Calculated properties

Cu3ClI2 (Imm2, #44) by PBEsol (remark: doubtful) → mean radius of the first coordination shell around the copper site 2.337 Å
V4Cu5O12 (C2/c) by r2SCAN → mean radius of the first coordination shell around the copper site 2.045 Å
Ba2Cu2PBiO (Cm, #8) by r2SCAN → mean radius of the first coordination shell around the copper site 2.094 Å
Cu2V2Se3S3 (Pm, #6) by r2SCAN (remark: doubtful: the result may have an error that comes from the set-up or the analysis) → mean radius of the first coordination shell around the copper site 2.504 Å